MnCl2 (space group C2/m) by r2SCAN+rVV10 => bulk modulus 24 GPa [measured: MnCl2 (R-3m): bulk modulus 17.8 GPa]
rhombohedral Zn6Bi3As (space group R-3m) by PET-MAD-S 1.6 (machine-learned potential) => bulk modulus 49 GPa
trigonal Zn2SeTe (space group P3m1) by LDA => bulk modulus 63 GPa
tetragonal In2SbAlN4 (space group I-4) by SevenNet-l3i5 (machine-learned potential) (remark: doubtful: the cell is unstable against strain in DFT) => bulk modulus 124 GPa
GaAlSb2 (space group R3m) by r2SCAN+D4 => bulk modulus 56 GPa
rhombohedral AgNiAl3 (space group R3m) by EAM (force field) => bulk modulus 97 GPa
cubic Al (aluminium) (space group Fm-3m) by GGA-PBE => bulk modulus 86 GPa [measured: bulk modulus 75 GPa (pure, soft)]
monoclinic Ce3ZrO8 (space group C2/m) by MACE-MPA-0+D3(BJ) (machine-learned potential) => bulk modulus 196 GPa
orthorhombic GaAlPBi (space group Pmm2) by GGA-PBE => bulk modulus 52 GPa
cubic B4PN3 (space group P-43m) by GFN1-xTB (tight binding) => bulk modulus 293 GPa
tetragonal Ba2InTaO6 (barium indium tantalate) (space group P4/mmm) by PET-OMAD-S (machine-learned potential) => bulk modulus 145 GPa
Mn7Co (space group Im-3m) by PET-OMat-S (machine-learned potential) => bulk modulus 129 GPa